Simulation summary

* alpha-quartz SiO2 (space group P3221), As on Si's site next to N on O's site, charge +1, spin 1/2, about C1 symmetry: r2SCAN on HSE06 geometries net spin on all the As atoms 0.00 electrons, net spin on all the N atoms 0.86 electrons, net spin on all the O atoms 0.14 electrons, net spin on all the Si atoms -0.01 electrons